compound	symmetry	system	functional	remark	harmonic mean of the directional hole effective masses [m₀]
HgInTeI	P3m1	-	DFT (LDA)	-	0.239
BaPbTiSe4	P21/m	-	vdW-DF3-opt1	doubtful	1.122
NiFr2H4	I4/mmm	at 4.5 GPa	DFT-r2SCAN	doubtful	6.133
C9H3F2NO2S	C2/c	-	rVV10	doubtful	4.158